BaTe4O9 (C2/c, monoclinic), tellurium self-interstitial by hybrid DFT (HSE06) (remark: further charges may be stable) => (−2/−4) level relative to the valence band maximum 3.60 eV, (−2/−4) level's depth below the conduction band minimum 0.70 eV
cesium hexafluorozirconate (Cs2ZrF6) (P-3m1, trigonal), substitutional barium impurity at the cesium site by r2SCAN with HSE06 band edges (remark: further charges may be stable) => number of unpaired electrons per defect of charge +1 0.00, number of unpaired electrons per defect of charge 0 1
TiSnO4 (Cm), F on O's site, site 2a at 0.12 0 0.78 by r2SCAN with HSE06 band edges (remark: further charges may be stable) => ZPL (h⁺ capture at q = 0) 3.11 eV, Franck-Condon shift dFC for capture of a hole by a center of charge 0 0.86 eV, average vibrational quantum for hole capture by a center of charge 0 75 meV, lower bound on the HR factor for hole capture at charge 0 11.6, classical barrier height Eb for nonradiative h⁺ capture at q = 0 1.47 eV, luminescence band maximum for radiative capture of a hole by the defect with charge 0 2.25 eV
zirconium trisulfide (ZrS3) (Cmcm, orthorhombic), substitutional bromine impurity at the sulfur site, 4c site (0, 0.72, 0.25), most favorable growth conditions for this defect by r2SCAN+rVV10 with HSE06 band edges => defect formation energy of the +1 charge state for EF at the valence band edge 0.07 eV, defect formation energy of the -1 charge state for EF at the valence band edge 2.98 eV
Mn3B4 (Immm, orthorhombic), (112)-oriented surface, terminated by B over MnB by DFT (r2SCAN) => isotropic surface stress f (tensile positive) 4.4 N/m
GdFe2Si2 (I4/mmm, tetragonal), (001)-oriented surface, terminated by a half-occupied layer of Gd over Si by DFT (r2SCAN) => local magnetic moment of the topmost Gd atoms 7.11 Bohr magnetons, local magnetic moment of the topmost Fe atoms 2.51 Bohr magnetons
SrIn2Se4 (Fddd, orthorhombic), (011)-oriented surface, terminated by 4 Se over In, In and 2 Sr, from the bulk band edges by hybrid DFT (HSE06) => VBM depth below vacuum 6.54 eV
MgZn3Se4 (I-42m), Mg vacancy, in the growth that favours it most by r2SCAN with HSE06 band edges (remark: further charges may be stable) => defect formation energy E^f for a mid-gap Fermi level 1.31 eV